Computed values

Cs₁₆Lu₅Al₁₁O₃₂ (P1) by DFT-HSE06 => ΔEf -2.57 eV atom⁻¹
TaMnSi (Pnma) by DFT-r2SCAN => net spin moment 0.69 Bohr magnetons per atom
Na₃PbCr₃O₈ (R3̄m) by r²SCAN+U => average volume per atom 11.7 Å³/atom
BaCr2Te4 (P21/m) by DFT-r2SCAN => ρ 5.44 g/cm3, decomposition energy (negative if stable) 28 meV/atom, cohesive energy of the solid 3.49 eV atom⁻¹
Na₂S (P6̄2m), ion: Na, by: vacancy, directions: 1 by a learned potential (on structures that it relaxed and DFT didn't) => Em for Na vacancy migration (ML potential) 0.12 eV
trigonal Rb₂GeF₆ by DFT-r2SCAN => incompressibility 30 GPa
Pb2CdRuO6 (C2/m) by DFT-r2SCAN => calculated Eg 0.00 eV
Li₂PtH₄ (I4/mmm) by DFT-HSE06 => calculated Eg 1.75 eV
Lu2W3O12 (R32) by DFT-r2SCAN => ΔEf -2.67 eV atom⁻¹
K4Ag(CO3)2F2 (Cmce) by DFT-r2SCAN => average volume per atom 15.6 Å³/atom
PbHfS₃ (Pnma) by DFT-HSE06 => calculated minimum direct band gap 1.96 eV
RbKCuBr₄ (P2₁) by r²SCAN+rVV10 => ρ 3.72 g/cm3, decomposition energy (negative if stable) 49 meV/atom, cohesive energy of the solid 2.97 eV atom⁻¹